Simulation summary

When an O atom (bonded to C and Hf; one of 3 alike) of intact adsorbed Hf(OMe)4 on amorphous SiO2 with 4.1 OH per nm² (coverage 0.69 per nm²) is calculated with HSE06 ΔSCF on r2SCAN+rVV10 geometries (remark: its lab check passed, but had no case like this; one small patch, and a learned potential made the glass; the surface is metastable, as it has a lower form), the binding energy E_b of the oxygen 1s level with respect to the vacuum level of the surface without adsorbates (calibrated to one measured line) is 536.74 eV and the binding energy offset of the oxygen 1s photoemission peak from the substrate's own peak is -1.43 eV.